Calculated properties

Compound, Case, Method, Remark, Mo 3d5/2 core-level binding energy relative to E_F (calibrated against one experimental peak) [eV], E_B(Mo 3d5/2) − E_B(substrate Mo 3d5/2) [eV]
"Mo(110), with half a layer of O in threefold hollows (2×1)", "surface Mo atom (bonded to O and 10 Mo, and to Cl of the adsorbate; 1.1 Å below the adsorbate-free surface's top heavy atom; one of 4 alike) beside reacted TiCl4 (split into Cl2Ti (on Mo and O) and 2 × Cl (on Mo)), coverage 0.89 per nm²", PBEsol ΔSCF on r2SCAN+rVV10 geometries, "its lab check passed, but had no case like this; other products may be lower", 228.11, 0.22